formula  symmetry  case  functional  phonon frequency below which 50% of the heat is carried [cm-1]  phonon frequency below which 90% of the heat is carried [cm-1]
KPrSiSe$_{4}$  P2$_{1}$  600 K  r2SCAN+rVV10  26  133
SiPN$_{3}$  P2$_{1}$  300 K  r2SCAN  119  277
CuAu-ordered CuInTe2  P-4m2  at 300 K  r2SCAN+rVV10  34  69
AgHfO(PO4)  C2/c  at 300 K  r2SCAN  111  625